Calculated properties

AlInN$_{2}$ [R3m, No. 160] | r²SCAN | mean atomic volume 12.9 A^3/atom